According to r²SCAN, Sn substituting for Si in V6RhSi (Pm-3) (1 in 4) has a density of electronic states g(E) within roughly 0.4 eV on either side of the Fermi level of 1.048 states/eV per atom.
According to BEEF-vdW, a neutral vacancy on the Sn sublattice in Ti-Ga-Sn compound Ti5Ga2Sn (No. 69) (32-atom cell) has a density of electronic states g(E) within roughly 0.4 eV on either side of the Fermi level of 1.120 states/eV per atom.
According to HSE06, Te on the Se site (site 1 of 3) in S2Se6TaW3 (No. 25) (1 in 12) has a density of electronic states g(E) within roughly 0.4 eV on either side of the Fermi level of 0.262 states/eV per atom.
According to r2SCAN+rVV10, Zn on the Nb site in 1T-NbSe2 (1 in 9) has a density of electronic states g(E) within roughly 0.4 eV on either side of the Fermi level of 0.451 states/eV per atom.
According to PBEsol+D3(BJ), a substitutional Cd impurity in Au (No. 139) (1 in 36) has a density of electronic states g(E) within roughly 0.4 eV on either side of the Fermi level of 0.253 states/eV per atom.
At the HSE06 level, BaRu4Sb12 (Im-3) shows a density of electronic states g(E) within roughly 0.4 eV on either side of the Fermi level of 0.491 states/eV per atom.
According to BLYP, NiSi (nickel silicide) (No. 59) has a density of electronic states g(E) within roughly 0.4 eV on either side of the Fermi level of 0.282 states/eV per atom.
At the MS-PBEl level, rocksalt NZr (No. 225) shows a density of electronic states g(E) within roughly 0.4 eV on either side of the Fermi level of 0.308 states/eV per atom.
At the PBEsol level, CaRhZn (Pnma) shows a density of electronic states g(E) within roughly 0.4 eV on either side of the Fermi level of 0.431 states/eV per atom.
According to HSE06, the Ca-Ti-Ir compound CaTi2Ir3 (No. 123) (remark: doubtful) has a density of electronic states g(E) within roughly 0.4 eV on either side of the Fermi level of 0.361 states/eV per atom.
At the r²SCAN level, L12 Co3V shows a density of electronic states g(E) within roughly 0.4 eV on either side of the Fermi level of 0.790 states/eV per atom.
According to LDA, In substituting for Sn in Y3SnC (Pm-3m) (1 in 8) has a density of electronic states g(E) within roughly 0.4 eV on either side of the Fermi level of 0.412 states/eV per atom.
According to PBEsol, Hg on the Ga site in D03 Fe3Ga (25% Hg) (remark: doubtful: the average over energy may be far from the value at the Fermi level itself, and can even change the other way) has a density of electronic states g(E) within roughly 0.4 eV on either side of the Fermi level of 0.970 states/eV per atom and a near-EF spin polarization of -33.35 %.
According to r²SCAN, Ag3Al5GaLa3Pd3 (No. 8) (close pair) has a density of electronic states g(E) within roughly 0.4 eV on either side of the Fermi level of 0.606 states/eV per atom and a defect–defect interaction energy (negative if attractive) of 0.010 eV.
According to r²SCAN, a neutral vacancy on the Bi sublattice (next to 8 Bi and 4 Ca) in Ca-In-Bi compound Ca2InBi5 (No. 139) (32-atom cell) has a density of electronic states g(E) within roughly 0.4 eV on either side of the Fermi level of 0.472 states/eV per atom.
According to HSE06, F on the N site in BiLa7N2Sb2 (No. 139) (10% F) has a density of electronic states g(E) within roughly 0.4 eV on either side of the Fermi level of 0.629 states/eV per atom.
At the r2SCAN+rVV10 level, a neutral vacancy on the Pd sublattice in LaPdNiSb2 (lanthanum palladium nickel antimonide) (No. 129) (30-atom cell) shows a density of electronic states g(E) within roughly 0.4 eV on either side of the Fermi level of 0.427 states/eV per atom.
At the PBEsol level, Nb on the La site in La2BiO2 (lanthanum bismuth oxide) (No. 139) (10% Nb) shows a density of electronic states g(E) within roughly 0.4 eV on either side of the Fermi level of 0.298 states/eV per atom.
According to r2SCAN+SOC, Nb on the vanadium site (site 3 of 3) in CSi6V10 (No. 162) (1 in 20) has a density of electronic states g(E) within roughly 0.4 eV on either side of the Fermi level of 0.646 states/eV per atom.
At the OFR2 level, BrCs2I5Ta (No. 107) shows a density of electronic states g(E) within roughly 0.4 eV on either side of the Fermi level of 0.779 states/eV per atom.
At the rMGGAC level, BaNiPb6PtSr (No. 38) shows a density of electronic states g(E) within roughly 0.4 eV on either side of the Fermi level of 0.409 states/eV per atom.
According to HSE03, Pd substituting for Pt (10-fold site) in Fe2P-type Pt2Ge (P-62m) (5.56% Pd) (remark: doubtful) has a density of electronic states g(E) within roughly 0.4 eV on either side of the Fermi level of 0.170 states/eV per atom.
At the BEEF-vdW level, neutral Au on the Ge site in La2AuGe (lanthanum gold germanide) (No. 11) (32-atom cell) shows a density of electronic states g(E) within roughly 0.4 eV on either side of the Fermi level of 1.031 states/eV per atom.
At the SCAN level, BaPtN (barium platinum nitride) (No. 131) shows a density of electronic states g(E) within roughly 0.4 eV on either side of the Fermi level of 0.283 states/eV per atom.
According to MVS, HgBiAs (mercury bismuth arsenide) (No. 156) has a density of electronic states g(E) within roughly 0.4 eV on either side of the Fermi level of 0.233 states/eV per atom.
According to HSE06, neutral Nb on the Ta site in Ta2NbSb (tantalum niobium antimonide) (No. 131) (32-atom cell) has a density of electronic states g(E) within roughly 0.4 eV on either side of the Fermi level of 0.379 states/eV per atom.
According to r²SCAN, Sn substituting for Ge (5-fold site) in Y2Cu4AlGe3 (C222) (1 in 9) has a density of electronic states g(E) within roughly 0.4 eV on either side of the Fermi level of 0.303 states/eV per atom.
According to r²SCAN, neutral Pd on the Ni site (site 1 of 3) in Hf-Pd-Ni-Al compound Hf2PdNi3Al2 (No. 115) (32-atom cell) has a density of electronic states g(E) within roughly 0.4 eV on either side of the Fermi level of 0.596 states/eV per atom.
According to HSE12s, the Zr-Au-In compound Zr3Au2In (No. 123) has a density of electronic states g(E) within roughly 0.4 eV on either side of the Fermi level of 0.760 states/eV per atom.
According to r2SCAN-L, Ti6VMoC4 (titanium vanadium molybdenum carbide) (No. 160) has a density of electronic states g(E) within roughly 0.4 eV on either side of the Fermi level of 0.764 states/eV per atom.
At the r²SCAN level, the Y-Sc-Rh-Pd compound YScRhPd (No. 44) shows a density of electronic states g(E) within roughly 0.4 eV on either side of the Fermi level of 0.536 states/eV per atom, a G_Hill of 33.00 GPa, a Young's modulus E in the Hill approximation of 90.53 GPa, an enthalpy of mixing ΔH_mix from the Fm-3m end members Sc2RhPd and Y2RhPd of 35.94 meV per atom, a Poisson's ratio νH in the Hill approximation of 0.372 and a polycrystalline longitudinal sound velocity of 4.638 km/s.
According to HSEsol, Ag substituting for Ni in Hf2TiNi4Si4 (Immm) (1 in 12) has a density of electronic states g(E) within roughly 0.4 eV on either side of the Fermi level of 0.258 states/eV per atom.